With PET-OMat-S (machine-learned potential), we obtain for Au$_{4}$PtCr$_{3}$ in No. 65 (remark: not the ground state) a bulk modulus of 134 GPa.
With DFT (PBEsol), we obtain for the Sb$_\text{Te}$ defect (site 5 of 7) in Zn$_{2}$Hg$_{3}$Mg$_{2}$Te$_{7}$ in No. 8 (7.14% Sb) a theoretical widest gap near the Fermi level of 0.322 eV and a theoretical gap between filled and empty levels of 0.000 eV.
With HSE12s, we obtain for the (110) facet of In$_{2}$CuPd$_{3}$ in No. 123 (6.9 Å film) a theoretical band gap of 0.00 eV.
With DFT (PBEsol), we obtain for a (10$\bar{1}$0)-oriented slab of SnPt$_{2}$Y (about 12 Å thick) a work function of 3.87 eV.
Calculations on CrRu8 in I4/mmm with r2SCAN meta-GGA yield a theoretical band gap of 0.00 eV.
With DFT (PBEsol), we obtain for the Pd$_\text{In}$ defect in rock-salt InN in No. 225 (12.5% Pd) a density of states within about 0.4 eV of the Fermi level of 0.109 states/eV per atom.
With r2SCAN meta-GGA, we obtain for the Nb$_\text{Mo}^{0}$ defect (site 1 of 5) in Mo$_{5}$Nb$_{3}$CN$_{7}$ in No. 6 (32-atom cell) a density of states within about 0.4 eV of the Fermi level of 0.277 states/eV per atom.
With DFT (PBEsol), we obtain for a (100) film of RbCuF3 (about 12 Å thick) a density of states within about 0.2 eV of the Fermi level of 0.250 states/eV per atom.
With HSE06 hybrid DFT, we obtain for the (110) surface of RbKAu2 in Amm2 (10.0 Å film) an electron affinity of 2.39 eV.
Calculations on the (110) facet of MoHfO$_{4}$ in No. 141 (5.3 Å film) with r²SCAN+D3(BJ)-ATM yield a net magnetic moment of 0.33 μB/atom.
Calculations on the Sb$_\text{i}^{0}$ defect in Ga$_{6}$P$_{3}$As$_{2}$Sb in No. 25 (24-atom cell, from the pure elements) with MACE-MPA-0 (machine-learned potential) yield a formation energy of 2.71 eV.
With HSEsol, we obtain for the (11$\bar{2}$0) facet of SnPbMgSe$_{3}$ in No. 156 (8.3 Å film) a theoretical band gap of 1.87 eV.
With r2SCAN meta-GGA, we obtain for AuPt$_{2}$La$_{2}$ in No. 127 (remark: doubtful) a density of states within about 0.2 eV of the Fermi level of 0.510 states/eV per atom.
With HSE06+D3, we obtain for a 2D sheet of Ga$_{2}$In$_{4}$Te$_{3}$Se$_{3}$ in No. 8 (1 layer) (remark: doubtful) an electron affinity of 3.89 eV.
Calculations on Ga substituting for Sn (site 3 of 3) in MgLa2Pt3Sn4 in C222 (1 in 12) with DFT (PBEsol) yield a density of states within about 0.4 eV of the Fermi level of 0.449 states/eV per atom.
Calculations on the (001) facet of Ir$_{2}$V in No. 141 (11.5 Å film) with DFT-LDA yield a work function of 5.37 eV.
With rVV10, we obtain for a 2D sheet of TlAuBr$_{4}$ in No. 12 (2 layers) an ionization energy of 6.76 eV.
With rigid-ion Morse (force field), we obtain for the (110) facet of Zn$_{2}$MgO$_{3}$ in No. 20 (8.6 Å film) a surface energy of 1.98 J/m2.
With PET-MAD-S 1.6 (machine-learned potential), we obtain for InCuAgAu$_{2}$ in No. 160 a formation energy of 0.07 eV/atom.
With r2SCAN meta-GGA, we obtain for the (10$\bar{1}$0) facet of Bi$_{2}$ZnLa$_{6}$ in No. 189 (15.0 Å film) a mean distance to the nearest neighbour of 3.209 Å, a distance between the film's outermost nuclei of 13.32 Å and a shortest distance between two atoms of 3.035 Å.
Calculations on a neutral Zn-on-Al antisite in Fe2ZnAl in P4/mmm (32-atom cell) with r2SCAN meta-GGA yield a mean outward shift of the defect site's first shell of neighbours of -0.001 Å and a largest shift of a host atom of 0.022 Å.
Calculations on the Pt$_\text{Ni}$ defect in Al$_{2}$Cu$_{8}$NiRu in No. 156 (1 in 4) with r2SCAN meta-GGA yield a density of states within about 0.4 eV of the Fermi level of 0.505 states/eV per atom.
With HSE06 hybrid DFT, we obtain for the Ag$_\text{Al}^{0}$ defect (next to 8 Al and 4 Ti) in Al$_{9}$CuAgTi in No. 99 (24-atom cell, from the pure elements) (remark: doubtful: it includes the strain energy of another functional's geometry) a formation energy of 0.71 eV.
With r2SCAN meta-GGA, we obtain for Ga$_{2}$In$_{6}$As$_{4}$SbP$_{3}$ in No. 42 a mean distance from P to its 4 nearest neighbours of 2.543 Å.